First-principles data

hybrid DFT (HSE06) run on B9C3N8 [R-3m, No. 166] finished: calculated least direct gap = 2.21 eV
DFT (r2SCAN) run on Li12Mo5O20(AsO4) [P1, No. 1] (remark: the magnetic order is undecided) finished: largest atomic moment = 0.50 μB, magnetisation = 0.02 T, lead of parallel spins over the best other order = 0.0 meV per magnetic atom